Compound; Space group; Method; Shear modulus μ [GPa]; Young's modulus [GPa]
monoclinic C6H4B2N2SeCl6; C2/c; r2SCAN+rVV10; 7; 17
hexagonal YHf2B6; P6/mmm; r2SCAN meta-GGA; 221; 498
monoclinic Cs2(SH)I; P21/m; r2SCAN+rVV10; 9; 22
tetragonal AIS; -; r2SCAN+rVV10; 13; 38